optB86b-vdW gives a bilayer of GaSe-type Ga2SeTe (Se-Ga-Ga-Te from the bottom) on ZrSe2 in AbC BccB stacking (sites labeled bottom to top, uppercase for anions and lowercase for cations, strained to the same lattice parameter) (remark: not checked against measurements; rough, as the gap is nearly or fully closed; sensitive to the choice of valence shells) an energy relative to AbC AbbA stacking of 23.93 meV per unit cell and an interlayer separation measured between the facing planes of atoms of 3.189 Å. LDA predicts that a bilayer of GaSe-type Ga2SSe (Se-Ga-Ga-S from the bottom) on SnS2 in AbC BccB stacking (sites labeled bottom to top, uppercase for anions and lowercase for cations, strained to the same lattice parameter) (remark: not checked against measurements) has an energy relative to AbC AbbA stacking of 0.82 meV per unit cell, an interlayer separation measured between the facing planes of atoms of 2.981 Å, an electrostatic potential jump from the vacuum below to the vacuum above of -94.9 mV, a frequency of the shearing vibration between rigid layers of 17.7 cm-1 and an interlayer breathing mode of rigid layers of 31.5 cm-1.